Heusler InAu2Gd was studied in GGA-PBEsol, where its formation energy equals -0.72 eV/atom.

A Ga substitutional on Cd (site 1 of 5) in ZnCd5S5Te [P3m1, No. 156] (1-in-20 replacement) was studied in r²SCAN, where its substitution energy equals 1.09 eV.

A Sc substitutional on Zr (12-fold site) in Zr5Te4 [I4/m, No. 87] (1-in-15 replacement) was studied in GGA-PBEsol, where its substitution energy equals 0.26 eV.

the Ti2Ge(1 0 1) surface [I4/mcm, No. 140] (film thickness 11.7 Å) was studied in r²SCAN, where its surface energy equals 1.95 J/m2.

CuRh4Zr5 [P4/mmm, No. 123] was studied in PET-OMAD-S (machine-learned potential), where its volume equals 17.1 Å³/atom.

Within HSEsol, the (110) surface of MgScNi [P4/mmm] (4.5 Å film) is found to have a density of states within about 0.2 eV of the Fermi level of 0.565 states/eV per atom.

Within r²SCAN, Os substituting for Fe (next to 3 Fe and 5 Si) in Fe11Si5 [Pm-3m] (1 in 22) (remark: doubtful) is found to have a lattice constant a of 5.624 Å, a mean distance from the doped site to its 8 nearest neighbours of 2.489 Å and a change in volume per atom of 4.862 %.

the Rh5Si3(0 1 0) surface [Pbam, No. 55] (film thickness 5.1 Å) was studied in DFT-LDA (remark: doubtful: it includes the strain energy of another functional's geometry), where its surface energy equals 2.61 J/m2.